Task: estimate the SevenNet-l3i5 (machine-learned potential) result for a neutral gallium monovacancy in As5GaIn5Sb [P3m1] (relative to the pure elements, supercell of 48 atoms).
Answer: formation enthalpy 2.03 eV

Experimentally, ZnSe (P63mc) has a band gap of 2.8 eV (wurtzite).
Q: What does HSE06@PBE give for wurtzite ZnSe [P63mc]?
A: The computed widest band gap in the vicinity of the Fermi level is 2.553 eV and the computed energy gap between occupied and unoccupied states is 2.553 eV.

Task: estimate the DFT-PBEsol result for Ag4GaLi2Zn [P4/mmm] (remark: doubtful: the k-mesh, or the interpolation on it, may be too coarse).
Answer: D(E) averaged from about 0.4 eV below to about 0.4 eV above EF 0.251 states/eV per atom and LiAg2Ga–LiAg2Zn mixing energy (Fm-3m endmembers as reference) -3.911 meV per atom

Q: What does DFT (r2SCAN) give for the (001) surface of rutile-type MoO2 (t_film = 5.4 Å)?
A: The D(E) averaged from about 0.2 eV below to about 0.2 eV above EF is 0.258 states/eV per atom.